Simulation summary

gold at the Σ5 (210)[001] symmetric tilt grain boundary in bcc molybdenum, one solute atom per 0.89 nm²
functional: r2SCAN meta-GGA
remark: not checked against measurements
E_seg^FS (substitutional site in bulk Mo → as-cleaved surface site, negative = bound): -1.65 eV

Zr at the Mo(110)/TaN(0001) coincidence interface with Ta-terminated WC-type TaN, one solute atom per 1.05 nm², matched at 15:14 surface cells, rotated by 0.4°, TaN strained by 1.4% and -0.7%
functional: r2SCAN meta-GGA
remark: not checked against measurements; an idealized interface, with no sites tried inside the TaN; the host has moments that may be an artifact
ΔE_seg (free surface) for a solute moving from a bulk Mo substitutional site onto the Mo fracture surface, negative if bound: -1.06 eV